First-principles data

Calculations on the reaction O-Al(OiPr)2* + H2O → O-Al(OH)(OiPr)* + iPrOH (co-reactant's ligand exchange; following O-H* + Al(OiPr)3 → O-Al(OiPr)2* + iPrOH; the grafted Al is bonded to one O and one OH of the surface) on α-cristobalite SiO2(101) with 4.9 single silanols per nm² (1.63 nm² cell) with HSE06-D3(BJ)//r²SCAN+rVV10 (remark: r2SCAN+rVV10 missed its lab check on barriers) yield a barrier height ΔE‡ referenced to the adsorbed reactant state of 0.31 eV, a transition-state energy relative to the separated reactants of -0.69 eV and a ΔE‡_rev (adsorbed products → TS) of 0.15 eV.